Simulation summary

- cubic titanium(III) nitride (space group Fm-3m, cubic), type A step edge (close-packed, square-microfaceted) on the titanium-terminated (111) face, vicinal (223), terrace width = 12.0 Å, step height = 1 layer, unreconstructed, minimum-energy edge termination (PBEsol, midpoint μ), CN_min = 3 (N), N excess vs bulk + terraces = 1.3 atoms/period: r2SCAN+rVV10 on rescaled PBEsol geometries (remark: run without spin, though a magnetic state lies lower; such dipoles came out smaller than the few measured ones) step dipole per period along the edge (positive values lower the work function) 0.401 D